Within PET-MAD-S 1.6 (machine-learned potential), C4PbSi3 (Pmm2, #25) (at the lattice parameters of SnSi3C4) is found to have a lowest optical phonon at the zone centre (negative if imaginary) of 131.5 cm⁻¹.

Mg2TiGeO6 (R3) was studied in rigid-ion Morse (force field), where its lowest optical phonon at the zone centre (negative if imaginary) equals 188.7 cm⁻¹.

Within PET-OMat-S (machine-learned potential), CdS5SeZn5 (P3m1, #156) is found to have a lowest optical phonon at the zone centre (negative if imaginary) of 34.31 cm⁻¹.

GaBAsP (R3m) (-0.75% uniaxial strain along [1-100]) was studied in rev-vdW-DF2, where its lowest optical phonon at the zone centre (negative if imaginary) equals 97.68 cm⁻¹.

Within SevenNet-0 (machine-learned potential), O4TaY (P-4m2, #115) is found to have a lowest optical phonon at the zone centre (negative if imaginary) of -133.0 cm⁻¹.

Within SevenNet-l3i5 (machine-learned potential), La2CF (R-3m) is found to have a lowest optical phonon at the zone centre (negative if imaginary) of -39.01 cm⁻¹.

Within MACE-MPA-0 (machine-learned potential), HfSe8SiSnZr (Pmmm, #47) is found to have a lowest optical phonon at the zone centre (negative if imaginary) of -124.4 cm⁻¹.

AgIrW2 (Pmm2, #25) was studied in MACE-MPA-0 (machine-learned potential), where its lowest optical phonon at the zone centre (negative if imaginary) equals 52.19 cm⁻¹.

Within Tersoff (force field), wurtzite AsGa (uniaxial [1-100] strain of -0.8%) is found to have a lowest optical phonon at the zone centre (negative if imaginary) of 94.56 cm⁻¹.

Within WC, AlNbO4 (P2/c, #13) is found to have a lowest optical phonon at the zone centre (negative if imaginary) of 156.4 cm⁻¹.

Within DFT-PBE, Al2AsP (Pm, #6) (uniaxial [010] strain of -0.8%) is found to have a lowest optical phonon at the zone centre (negative if imaginary) of 71.73 cm⁻¹, a mean electronic relative permittivity of 8.784 and a long-wavelength refractive index (mean over directions) of 2.964.

GeW (P-6m2, #187) was studied in AM05, where its lowest optical phonon at the zone centre (negative if imaginary) equals 214.4 cm⁻¹.

Within PET-OMat-S (machine-learned potential), IrO4W (Cmmm, #65) (remark: doubtful: it relaxed to a cell whose proportions differ from the given one's by over 8%) is found to have a lowest optical phonon at the zone centre (negative if imaginary) of 136.1 cm⁻¹.

AlAsGa2P2 (P3m1, #156) was studied in PET-OMAD-S (machine-learned potential), where its lowest optical phonon at the zone centre (negative if imaginary) equals 42.24 cm⁻¹.

Within DFT-PBE, HgLiNa (P-6m2, #187) (at the lattice parameters of NaAuHg) is found to have a lowest optical phonon at the zone centre (negative if imaginary) of -49.23 cm⁻¹.

An atomically thin sheet of O2PbSn (isotropic in-plane strain of +4%) was studied in DFT-PBE, where its lowest optical phonon at the zone centre (negative if imaginary) equals 79.30 cm⁻¹.

Within DFT-PBE, Al2Mo (I4/mmm, #139) is found to have a lowest optical phonon at the zone centre (negative if imaginary) of 238.7 cm⁻¹.

An atomically thin sheet of BiSbSe3 (isotropic in-plane strain of +4%) was studied in rev-vdW-DF2, where its lowest optical phonon at the zone centre (negative if imaginary) equals 42.28 cm⁻¹.

AgTe2Y (P-42_1m, #113) (uniaxial [110] strain of -1%) was studied in DFT-PBEsol, where its lowest optical phonon at the zone centre (negative if imaginary) equals 45.25 cm⁻¹.

GaAlP2 (P-4m2) (-0.75% uniaxial strain along [001]) was studied in DFT-PBEsol, where its lowest optical phonon at the zone centre (negative if imaginary) equals 116.3 cm⁻¹, its mean electronic relative permittivity equals 9.454 and its long-wavelength refractive index (mean over directions) equals 3.075.

AsFe4Hf2In (R-3m, #166) was studied in MACE-MPA-0 (machine-learned potential), where its lowest optical phonon at the zone centre (negative if imaginary) equals 78.03 cm⁻¹.

Within DFT-PBEsol, hexagonal CrSi2 ((0001) in-plane biaxial strain of -2.25%, no out-of-plane cell relaxation) is found to have a lowest optical phonon at the zone centre (negative if imaginary) of 211.7 cm⁻¹.

Na3AsS3 (R3c) was studied in DFT (LDA), where its lowest optical phonon at the zone centre (negative if imaginary) equals 80.75 cm⁻¹.

GaInP2 (P3m1, #156) was studied in DFT-PBE, where its lowest optical phonon at the zone centre (negative if imaginary) equals 62.20 cm⁻¹.